First-principles data

Q: What does HSE06 hybrid DFT give for the neutral point defect V_F in GaNbF₆ (space group P312) (24-atom supercell, referenced to the pure elements) (remark: doubtful: it includes the strain energy of another functional's geometry)?
A: The formation energy is 4.55 eV.

Q: What does r2SCAN meta-GGA give for the point defect C_P (5-fold site) in orthorhombic WP₂ (doped with 12.5% carbon)?
A: The lattice constant a is 3.153 Å, the lattice constant b is 10.97 Å, the lattice constant c is 4.886 Å, the mean distance from the doped site to its nearest neighbour is 1.863 Å and the change in volume per atom is -4.708 %.

Q: What does DFT (PBEsol) give for Ti2PtSiGe (space group Pmc21)?
A: The formation energy is -0.85 eV/atom.

Q: What does r2SCAN meta-GGA give for WMo4Al (space group P-1)?
A: The calculated band gap is 0.00 eV.